Calculated properties

rev-vdW-DF2//r2SCAN+rVV10 predicts that ZnEt2 adsorbed on amorphous Al2O3 with 7.2 OH per nm² (coverage 0.45 per nm², reacted: split into ZnC2H5 (on O) and C2H5 (on Al), 1 Zn-C bond opened) (remark: not checked against measurements; one small patch, and a learned potential made the glass; the surface is metastable, as it has a lower form; other products may be lower) has a reactive adsorption energy from the gas (negative if exothermic) of -1.14 eV.
PBE0-D3(BJ)//ωB97X-D3(BJ) predicts that the gas-phase ion-pair formation e⁻ + SeMe(SMe) → Se(SMe)⁻ + CH3⁺ + e⁻ (remark: not checked against measurements) has a thermochemical threshold energy at 0 K of 10.51 eV.
HSE06-D3(BJ)//r2SCAN+rVV10 gives the reaction O-H* + Mo(C6H6)2 → O-Mo(C6H6)(C6H6·H)* at a full inhibitor layer of bis(dimethylamino)dimethylsilane (bound by SiMe2(NMe2)2 + H* → SiC4H12N* + C2H7N; 2.1 per nm²), less one molecule per cell, on amorphous SiO2 with 4.1 OH per nm² (1.45 nm² cell) (remark: not checked against measurements; a spectator ligand has slipped on or left its metal; one patch of a glass that a learned potential made; the reference layer relaxed to a lower form; the slab has a lower form) an activation barrier (from the adsorbed state) of 2.16 eV.
r2SCAN+rVV10 gives vacancy-compensated Yb-doped Hf0.5Zr0.5O2 (monoclinic, P21/c) with 6.25% Yb on cation sites and 1.56% vacancies on O sites (fully relaxed Hf15Zr15Yb2O63 supercell, one special quasi-random structure) a mean static permittivity (at fixed strain) of 18.2, a lowest principal static permittivity (at fixed strain) of 15.2, a middle principal static permittivity (at fixed strain) of 19.1 and a highest principal static permittivity (at fixed strain) of 20.3.
r2SCAN + transition-state theory with a kT/h prefactor predicts that V_O near the a-Al2O3/a-InGaZn4O7 interface (0.7 Å into the amorphous Al2O3 from interface 1, total charge +2, reaction: H in the O vacancy + H on a nearby anion → the vacancy + H2) (remark: one path at one site in one model; not checked against measurements) has a log10 of the zero-point-corrected reverse rate per second (at 125 °C) of 3.9 and a log10 of the zero-point-corrected reverse rate per second (at 400 °C) of 7.8.
harmonic transition-state theory on RPBE//rev-vdW-DF2 predicts that the elementary step Si2H6* → SiH3SiH2* + H* on the Si-terminated (011) surface of MnP-type RhSi (axes b < a < c) (remark: no saddle, as the path falls straight to the products) has a log10 of the forward rate constant in s⁻¹ (200 °C) of 12.2, a log10 of the forward rate constant in s⁻¹ (300 °C) of 12.3, a log10 of the forward rate constant in s⁻¹ (400 °C) of 12.4 and a log10 of the reaction probability per collision from the gas (300 °C) of -5.7.
HSE06 on r2SCAN geometries gives an O atom (bonded to 1 In, 1 Ga and 1 Zn; 2.67 Å from the defect) at an O vacancy (charge +2; the missing O was bonded to 1 Ga and 2 Zn; nearest metals Zn at 2.2 Å, Ga at 2.5 Å, Zn at 2.8 Å, Ga at 3.1 Å and Ga at 3.5 Å) in amorphous InGaZnO4 (remark: such values missed their lab check; a learned potential made the glass) a quadrupole coupling C_Q of ¹⁷O of 5.40 MHz.
DFT-r2SCAN predicts that the Σ3 (111)[1-10] symmetric tilt grain boundary in fcc Ir (tension along z (GB normal) at 0 K, ε_xx = ε_yy = 0, 12-site bicrystal, min. width 2.7 Å, inter-GB distance 13 Å, ENCUT = 450 eV, ε_zz referred to the pure bicrystal length, σ_zz > 0 for tension) has a normal stress (at 0% strain) of 0.2 GPa, a normal stress (at 3% strain) of 18.8 GPa, a normal stress (at 6% strain) of 32.4 GPa, a normal stress (at 9% strain) of 42.0 GPa and a normal stress (at 12% strain) of 47.9 GPa.
DFT-HSE06 predicts that an oxygen divacancy in monoclinic zirconia [P21/c, no. 14] (charge -1, spin 1/2, on the O site with 4 Zr at a mean 2.21 Å and the O site with 4 Zr at a mean 2.21 Å, about Ci symmetry, nucleus: Zr with 7 O at 2.05 to 2.28 Å, 4.07 Å from the atom with the most spin, mean of 2 alike) (remark: not checked against measurements) has a quadrupole coupling eQVzz/h of ⁹¹Zr of -23.7 MHz and a field-gradient asymmetry η of 0.41.
RPBE + dilute-defect thermodynamics gives an Al interstitial in Al4Ca [I4/mmm, no. 139] (in an interstitial hole (non-split), lowest formation energy among the sites found) (remark: not checked against measurements) an effective (Arrhenius) formation energy at 300 °C (stoichiometric crystal) of 1.72 eV, an effective (Arrhenius) formation energy at 300 °C (0.2 at.% excess Al) of 1.59 eV and an effective (Arrhenius) formation energy at 300 °C (0.2 at.% excess Ca) of 2.27 eV.
ωB97M-V/SMD//B3LYP-D4 predicts that the aqueous reaction Si(CH3)3(NHSiH3) + H2O → Si(OH)(CH3)3 + SiH3(NH2) (undissociated molecules at 1 mol/L in pure water, no explicit solvent) (remark: checked against only a few measurements) has a Gibbs energy of reaction at 25 °C of -39.5 kJ/mol and an electronic energy of reaction of -25.6 kJ/mol.
LAK on r2SCAN geometries gives a Zn atom (bonded to 4 O; 3.98 Å from the defect) at interstitial H (charge -1; as H on metal; nearest metals Zn at 1.7 Å, Zn at 1.8 Å, Zn at 2.5 Å, Zn at 2.6 Å and Zn at 3.0 Å) in amorphous In-Zn oxide (In:Zn = 1:3) (remark: such values missed their lab check; a learned potential made the glass; usually not the lowest form at this charge; includes a lasting rearrangement of the glass) a quadrupole coupling C_Q of ⁶⁷Zn of -26.0 MHz.
DFT-HSE06 gives a Re dopant on a Hf site in monoclinic hafnium oxide (spin-polarized, total moment 2 μB at charge state -1 and 3 μB at charge state -2) (remark: one charge is never the lowest (negative U); the spin is unsure) a transition level above valence band (-1/-2) of 5.21 eV and a transition level below conduction band (-1/-2) of 0.51 eV.
RPBE//rev-vdW-DF2 gives the reaction Al(Cp)* → Al* + (Cp)* on Al/Rh-terminated RhAl(110) (remark: DFT didn't follow the whole path) an activation barrier from the adsorbed reactant of 1.59 eV and an energy of the transition state relative to the gas-phase reactant of -0.82 eV.
ωB97M-V/SMD//B3LYP-D4 with 12 explicit outer waters and a learned potential's vibrations predicts that the aqueous conversion of [Fe(OH)4]²⁻ (tetrahedral, quintet) to [Fe(OH)4(H2O)]²⁻ (trigonal bipyramidal, quintet) (water in the balanced reaction taken as liquid) (remark: not checked against measurements; unsure by about 10 kJ/mol) has a standard Gibbs energy change at 25 °C of 7.0 kJ/mol.
HSE06 + Boltzmann transport with a constant mean free path predicts that yttrium hexaboride (YB6) [Pm-3m, no. 221] (r²SCAN geometry) (remark: the same calculation in r2SCAN missed its lab check) has an apparent carrier density from the size of the mean Hall coefficient at 295 K of 3.90 ×10²² cm⁻³ and a Hall mobility at 295 K per nm of mean free path of 1.01 cm²/(V s).
PBE0-D3(BJ)//ωB97X-D3(BJ) predicts that the gas-phase dissociative electron attachment e⁻ + YCp2 → YCp + Cp⁻ (remark: not checked against measurements; a ground state's spin is unsure) has a thermochemical threshold energy at 0 K of 2.55 eV.
harmonic transition-state theory on RPBE//rev-vdW-DF2 gives the splitting of surface-bound MoO(NH2)(OH) into surface-bound MoO2(NH2) and one hydrogen adatom on the (001) face of beta-Mo2N terminated by molybdenum and nitrogen a log10 of the forward rate constant in s⁻¹ (200 °C) of 4.7, a log10 of the forward rate constant in s⁻¹ (300 °C) of 6.1, a log10 of the forward rate constant in s⁻¹ (400 °C) of 7.2 and a log10 of the backward rate constant in s⁻¹ (300 °C, per site at unit coverages) of -0.9.
r2SCAN+rVV10//rev-vdW-DF2 predicts that the decomposition AlClI* → AlCl* + I* over Al-terminated γ-TiAl(110) (remark: the same calculation in rev-vdW-DF2 missed its lab check; the slab's lower magnetic state isn't used) has an activation barrier from the adsorbed reactant of 0.23 eV.
transition-state theory on HSE06-D3(BJ)//r2SCAN+rVV10 predicts that the reaction [C4H9S]* + MoCl5 → Cl* + [C4H9S]MoCl4 at a full inhibitor layer of butanethiol (bound by BuSH + OH* → C4H9S* + H2O; 4.1 per nm²) on native oxide of tungsten, modeled as amorphous WO3 with 4.1 OH per nm² (at a gas pressure of 10 Pa, in a 1.46 nm² simulation cell) (remark: not checked against measurements; a structure isn't fully relaxed; one patch of a glass that a learned potential made; other bonds change too; with estimated vibrations) has a Arrhenius activation energy of desorption of the gaseous product (400 °C) of 0.94 eV and a log10 of the rate constant of desorption of the gaseous product in s⁻¹ (400 °C) of 12.0.
r2SCAN ΔSCF gives an O atom (neighbours Ga at 1.92 Å (which has 4 O), Ga at 2.02 Å (4 O), In at 2.32 Å (6 O), In at 2.41 Å (7 O); 2.63 Å from the defect) at an O vacancy holding one H (charge +1; as H on metal; the missing O was bonded to 1 In and 2 Ga; nearest metals Ga at 2.1 Å, Ga at 2.5 Å, In at 3.1 Å, Ga at 3.2 Å and Ga at 3.6 Å) in amorphous In-Ga oxide (In:Ga = 2:1) (remark: not checked against measurements; a learned potential made the glass; without the cell's charged background, about 0.2 eV higher per unit of positive charge) a core-level O 1s binding-energy shift (relative to its element's mean in the defect-free film) of 0.16 eV.
DFT-r2SCAN gives a Zn atom (bonded to 4 O; to 5 O without the defect; 2.45 Å from the defect) at an O vacancy holding one H (charge -1; as H on metal; the missing O was bonded to 1 In and 3 Zn; nearest metals Ga at 1.5 Å, In at 1.8 Å, Zn at 2.5 Å, Zn at 2.6 Å and Zn at 3.3 Å) in a-InGaZnO (In:Ga:Zn = 1:1:4) (remark: such values missed their lab check; a learned potential made the glass; metals trap two of the electrons, and in HSE06 such forms are almost never as stable as charge +1) a quadrupole coupling C_Q of ⁶⁷Zn of 29.1 MHz and a field-gradient asymmetry η of 0.07.
transition-state theory on RPBE//r2SCAN+rVV10 predicts that the etch step H2O2(g) → OH (on the site's neighbour Si) + OH (on the site's own Si), with the surface's Si-Si parted (the first reaction of H2O2 near the Si-O back bond of (*O)2(*SiH)SiH; O inserted in two of its back bonds) on Si(100)-(2×1), with one H on each dimer atom (1.18 nm² cell) (remark: r2SCAN+rVV10 missed its lab check on barriers; another bond may react more easily) has a log10 of the rate of crossing the barrier in s⁻¹ (from the gas at 1 Torr, per free site, 25 °C) of -7.9, a log10 of the rate of crossing the barrier in s⁻¹ (from the gas at 1 Torr, per free site, 250 °C) of -3.6 and a log10 of the rate of crossing the barrier in s⁻¹ (from the gas at 1 Torr, per free site, 600 °C) of -1.0.
RPBE//rev-vdW-DF2 gives the elementary step CH3CHC(O)CHCHCHCH* + O* → CH3CHC(O)CHCHCHC* + OH* on Rh(111) an activation barrier from the separately adsorbed reactants of 1.32 eV.
HSE06 on r2SCAN geometries predicts that an In atom (bonded to 5 O; 3.84 Å from the defect) at an O vacancy (charge +2; the missing O was bonded to 1 In, 1 Ga and 2 Zn; nearest metals In at 2.3 Å, Zn at 2.4 Å, Zn at 2.5 Å, Ga at 3.1 Å and Zn at 3.2 Å) in a-InGaZnO (In:Ga:Zn = 4:1:1) (remark: such values missed their lab check, which had only other elements; a learned potential made the glass; includes a lasting rearrangement of the glass) has a quadrupole coupling C_Q of ¹¹⁵In of 93 MHz.
DFT-r2SCAN gives a near-interfacial Si DB (three back bonds to C) with added H in model 3 of a stack of SiO2 on {0001}-oriented 4H-SiC (Si-face (0001) 4H-SiC under study at interface 1 with SiO2, defect depth 0.7 Å in the 4H-SiC) (remark: one site in one model; a lower structure may be missing; the same calculation in HSE06 missed its lab check) a binding energy (positive if bound) relative to a free H atom (charge 0 before and after) of 3.90 eV, a binding energy (positive if bound) relative to a free H atom (Fermi level at the VBM of 4H-SiC) of 2.83 eV, a binding energy (positive if bound) relative to a free H atom (Fermi level at mid-gap of 4H-SiC) of 3.90 eV and a binding energy (positive if bound) relative to a free H atom (Fermi level at the CBM of 4H-SiC) of 3.74 eV.
a mean-field microkinetic model on rev-vdW-DF2 (worse than guessing on published processes) predicts that thermal RuAl ALD on RuAl(100) with Al termination (first precursor RuO4, second precursor Al(CH3CH(CH2)CH3)3) (doses: 10 Pa for 2 s then 100 Pa for 10 s, with 5 s purges) (remark: this model missed its lab check; saturation is unsure, as dense layers rebuild the surface; no growth of RuAl, with solid Al2O3 favoured; that may be false, as this functional puts deposition too far uphill; the co-reactant alone keeps depositing its own metal; not yet steady) has a net Al growth per cycle (300 °C) of -0.010 atoms/nm² and a net Ru growth per cycle (300 °C) of 0.00 atoms/nm².
HSE06 on r2SCAN geometries predicts that a-InGaO (In:Ga = 3:1) (free of defects) (remark: such values missed their lab check; a learned potential made the glass) has a mean size of the quadrupole coupling C_Q of ¹⁷O (mean over 4 quenched samples) of 3.73 MHz, a mean size of the quadrupole coupling C_Q of ¹⁷O (lowest of 4 quenched samples) of 3.56 MHz, a mean size of the quadrupole coupling C_Q of ¹⁷O (highest of 4 quenched samples) of 3.85 MHz, a scatter (1σ) of the mean size of the quadrupole coupling C_Q of ¹⁷O (over 4 quenched samples) of 0.13 MHz, a mean size of the quadrupole coupling C_Q of ⁷¹Ga (mean over 4 quenched samples) of 16.9 MHz and a mean size of the quadrupole coupling C_Q of ⁷¹Ga (lowest of 4 quenched samples) of 15.8 MHz.
r2SCAN-D4//ωB97X-D3(BJ) predicts that the gas-phase dissociation Hf(MeCp)Me → Hf(MeCp) + CH3 (remark: not checked against measurements) has a bond dissociation energy at 0 K of 2.98 eV.
harmonic transition-state theory on r2SCAN+rVV10//rev-vdW-DF2 predicts that SiBr3I* dissociation to SiBr2I* + Br* over Si-terminated TiSi(210) (lattice constants b < c < a) (remark: the same calculation in rev-vdW-DF2 missed its lab check on barriers; it probably has a faster way to split; no saddle, as the path falls straight to the products) has a log10 of the forward rate constant in s⁻¹ (200 °C) of 11.8, a log10 of the forward rate constant in s⁻¹ (300 °C) of 11.9, a log10 of the forward rate constant in s⁻¹ (400 °C) of 12.0, a log10 of the backward rate constant in s⁻¹ (300 °C, per site at unit coverages) of -5.2 and a log10 of the reaction probability per collision from the gas (300 °C) of 0.0.
DFT-r2SCAN predicts that an O atom (bonded to 1 In, 1 Ga and 2 Zn at 1.87 to 2.17 Å) in a-InGaZnO (In:Ga:Zn = 1:1:2) (quenched, defect-free, sample ID 2) (remark: such values missed their lab check; a learned potential made the glass; the sign means little, as η is near 1) has a quadrupole coupling C_Q of ¹⁷O of 2.02 MHz and a field-gradient asymmetry η of 0.97.
DFT-PBEsol gives ZrO2 in the polar orthorhombic Pca2_1 structure with La replacing 12.5% and Ce replacing 6.25% of the cations, charge-balanced by vacancies on 3.12% of the O sites (no applied stress, random alloy modelled by one Zr26La4Ce2O62 SQS, single-domain, axis convention: 1 the longest axis, 3 parallel to P on the fluorite-referenced branch) (remark: not checked against measurements; the polar phase is strongly distorted) a piezoelectric constant d33 of -1.5 pm/V, a piezoelectric constant d31 of 1.1 pm/V, a piezoelectric constant d32 of -1.5 pm/V, a piezoelectric constant d15 of 4.9 pm/V, a piezoelectric constant d24 of 9.5 pm/V and a piezoelectric constant d33,f of a clamped film (along c) of -1.70 pm/V.